Computed values

| Crystal | Symmetry | Case | Method | Remark | Result |
|---|---|---|---|---|---|
| hexagonal CuAuBa | P6̄m2, no. 187 | Zn_Au defect, 1 of 8 replaced | LDA | doubtful | density of states within about 0.4 eV of the Fermi energy 0.420 states/eV per atom |
| 1T-TiSe₂ | P3̄m1, no. 164 | Re_Ti defect, dopant: Re, 11.1% | HLE17 | - | density of states within about 0.4 eV of the Fermi energy 0.335 states/eV per atom; DOS spin polarization near EF -10.90 % |
| TaB | Cmcm | - | WC | - | density of states within about 0.4 eV of the Fermi energy 0.212 states/eV per atom |
| Nb5Si3 | P63/mcm | Fe substituting for Si, 1 in 12 | LDA | - | density of states within about 0.4 eV of the Fermi energy 0.738 states/eV per atom |
| L12 Cu₃Pt | - | Li_Pt defect, 1 of 8 replaced | r2SCAN | - | density of states within about 0.4 eV of the Fermi energy 0.374 states/eV per atom |
| IrCuAl2 | Cmme | Cd substituting for Al (12-fold site), 1 in 24 | HISS | - | density of states within about 0.4 eV of the Fermi energy 0.036 states/eV per atom |
| cubic AlRhIrMg | F4̄3m, no. 216 | - | r2SCAN | - | density of states within about 0.4 eV of the Fermi energy 0.285 states/eV per atom |
| cubic V₇Ge | Pm3̄, no. 200 | Si_Ge defect, 1 of 4 replaced | r2SCAN | - | density of states within about 0.4 eV of the Fermi energy 0.982 states/eV per atom |
| ZrNbSn2Te4Se4 | Pm | - | r2SCAN+D3(BJ) | - | density of states within about 0.4 eV of the Fermi energy 0.338 states/eV per atom; energy of mixing ΔE_mix (reference states: ZrNbSn₂Te₈ and ZrNbSn₂Se₈, both in space group Pm) 1.215 meV/atom |
| tetragonal NiPdGe | P4/nmm, no. 129 | Au_Pd defect, dopant: Au, 25% | PBEsol | - | density of states within about 0.4 eV of the Fermi energy 0.392 states/eV per atom |
| tetragonal Ir₄La₂GeAs₃ | P4̄m2, no. 115 | Asᵢ[0] defect, 30 atoms per supercell | HSE06 | - | density of states within about 0.4 eV of the Fermi energy 0.363 states/eV per atom |
| cubic Co₈Mn₄Si₃Ge | Pm3̄m, no. 221 | - | PBEsol | - | density of states within about 0.4 eV of the Fermi energy 0.391 states/eV per atom; DOS spin polarization near EF 58.00 %; max. atomic spin moment ms 2.991 μB; magnetocrystalline anisotropy energy (positive for an easy axis) 0.000 meV/atom; K_MCA (> 0 for an easy axis) 0.000 MJ/m³; orbital moment m_orb of the most strongly magnetic element 0.013 μB |
| trigonal CoFe₂ | P3̄m1, no. 164 | Ga_Co defect, 1 of 9 replaced | BEEF-vdW | - | density of states within about 0.4 eV of the Fermi energy 0.711 states/eV per atom; DOS spin polarization near EF -37.26 %; net μ_spin per cell 58.31 μB; max. atomic spin moment ms 2.540 μB |
| tetragonal GaPt₉Hf₂ | P4/mmm, no. 123 | - | rMS-RPBEl | - | density of states within about 0.4 eV of the Fermi energy 0.371 states/eV per atom |
| orthorhombic Ag₄Pd₃NiMg | Imm2, no. 44 | - | r2SCAN | doubtful: a missing or small moment may come from starting with too little spin, or none | density of states within about 0.4 eV of the Fermi energy 0.667 states/eV per atom |
| Sc2PdCu | Fm-3m | neutral Pd vacancy, 32-atom cell | rev-vdW-DF2 | - | density of states within about 0.4 eV of the Fermi energy 0.819 states/eV per atom |
| trigonal Zr₂N | P3̄m1, no. 164 | V_Zr[0] defect, 27 atoms per supercell | PBEsol | - | density of states within about 0.4 eV of the Fermi energy 0.801 states/eV per atom |
| trigonal BiSnAu₃In₄ | P3m1, no. 156 | - | OFR2 | - | density of states within about 0.4 eV of the Fermi energy 0.366 states/eV per atom |
| monoclinic Al₂Tl₄MgCa₂ | C2/m, no. 12 | - | BEEF-vdW | - | density of states within about 0.4 eV of the Fermi energy 0.431 states/eV per atom |
| tetragonal Al₄AgPd₃Y₂ | P4̄m2, no. 115 | - | r2SCAN | - | density of states within about 0.4 eV of the Fermi energy 0.567 states/eV per atom |
| orthorhombic MnCo₃Fe₄ | Pmmm, no. 47 | - | PBEsol | - | density of states within about 0.4 eV of the Fermi energy 0.973 states/eV per atom; DOS spin polarization near EF -8.05 %; max. atomic spin moment ms 2.721 μB |
| Ni9Zn2Sb | P4/mmm | neutral Zn vacancy, 48-atom cell | SOGGA | - | density of states within about 0.4 eV of the Fermi energy 1.142 states/eV per atom; DOS spin polarization near EF -32.45 %; net μ_spin per cell 10.77 μB; max. atomic spin moment ms 0.532 μB |
| tetragonal Fe₂MoV₅ | I4/mmm, no. 139 | Cr_Mo defect, 1 of 4 replaced | r2SCAN+rVV10 | - | density of states within about 0.4 eV of the Fermi energy 0.644 states/eV per atom |
| trigonal Al₅NiPt₃ | P3m1, no. 156 | Ga_Al defect (site 4 of 5), 1 of 20 replaced | HSE06 | - | density of states within about 0.4 eV of the Fermi energy 0.386 states/eV per atom |